* rocksalt tin antimonide (#225), +1% [001] uniaxial strain: PBEsol lowest Γ-point phonon frequency excluding acoustic modes (imaginary reported as negative) 67.39 1/cm
* Ti4Pt3RuSi8 (Pm): PET-OMat-S (machine-learned potential) lowest Γ-point phonon frequency excluding acoustic modes (imaginary reported as negative) 59.95 1/cm